Formula; Symmetry; Case; Functional; Result; expt.
monoclinic HfTi2O6; #14; -; r2SCAN+rVV10; formation energy per atom -3.5 eV/atom; -
monoclinic CdAlGeAs3; #5; -; r2SCAN+rVV10; formation energy per atom -0.3 eV/atom; -
MgSi5; P-3m1; -; DFT (r2SCAN); V/N 20 Å3/atom; -
tetragonal V4PdGa3; #115; -; DFT (PBEsol); bulk modulus B0 163 GPa; -
tetragonal Ta(CN2)N; #84; -; r2SCAN+rVV10; "crystal density 5.76 g/cm^3; energy relative to competing phases 132 meV/atom; cohesive energy 6.67 eV/atom"; -
trigonal MgPdCu; #156; -; DFT (r2SCAN); V/N 14 Å3/atom; -
orthorhombic SnGeO; #40; -; r2SCAN+rVV10; net spin moment 0.0 Bohr magnetons per atom; -
I-Cu2WS4; -; (001)-oriented surface; r2SCAN+D4; surface energy 0.1 J m⁻²; -
VCu3P2; R-3m; -; r2SCAN+rVV10; net spin moment 0.0 Bohr magnetons per atom; -
tetragonal FeRh3PdAl5; #99; -; DFT (r2SCAN); formation energy per atom -0.9 eV/atom; -
Ac2NiMnO6; Fm-3m; transition: Curie; HSE06 fit to orders, Monte Carlo; HSE06 Curie temperature by total-energy mapping 341 K; -
triclinic Zn3Sn3P4; #2; -; r2SCAN+rVV10; "crystal density 4.80 g/cm^3; energy relative to competing phases 20 meV/atom; cohesive energy 3.17 eV/atom"; -
monoclinic BaMn3S4; #13; -; DFT (r2SCAN); net spin moment 0.0 Bohr magnetons per atom; -
trigonal Ra2Ba4Au3Sb3; #164; (01-11)-oriented surface; r2SCAN+rVV10; surface energy 0.6 J m⁻²; -
cubic MgCo2Sn; #225; -; DFT (r2SCAN); net spin moment 0.0 Bohr magnetons per atom; -
orthorhombic ZrO2; #63; (110)-oriented surface; DFT (r2SCAN); surface energy 0.1 J m⁻²; ZrO2 (monoclinic, P21/c): mean surface energy 2.9 J/m² (surface enthalpy, hydrated surface, averaged over facets, calorimetry on nanoparticles)
rhombohedral Li7O2; #166; -; DFT (r2SCAN); formation energy per atom -1.2 eV/atom; -
BaSrAlTaO6; F-43m; (210) surface; DFT (r2SCAN); surface energy 1.4 J m⁻²; -
monoclinic MgAl2ZrN4; #7; -; DFT (r2SCAN); V/N 12 Å3/atom; -
monoclinic Ba2GeO3; #11; -; DFT (r2SCAN); "crystal density 5.71 g/cm^3; energy relative to competing phases 159 meV/atom; cohesive energy 5.11 eV/atom"; -
MoN9; I4/m; -; DFT (r2SCAN); formation energy per atom 0.0 eV/atom; -
rhombohedral CaYNTe; #160; -; r2SCAN+rVV10; V/N 22 Å3/atom; -
tetragonal LuGa3O6; #137; -; PET-MAD, harmonic, on a structure that the potential relaxed and DFT didn't; "frequency of the softest zone-centre optic mode with a machine-learning interatomic potential (negative when imaginary) -69 cm⁻¹; ω_max(Γ) (MLIP, no LO-TO splitting) 694 cm⁻¹; lowest phonon frequency at cell-doubling wavevectors from a machine-learning potential (negative if imaginary) -47 cm⁻¹; imaginary soft-mode frequency from an ML potential (most negative value, 0 if none) -69 cm⁻¹; highest phonon wavenumber calculated with a machine-learning force field 724 cm⁻¹"; -
trigonal KBa2Nb2MoO9; #164; -; DFT (r2SCAN); net spin moment 0.0 Bohr magnetons per atom; -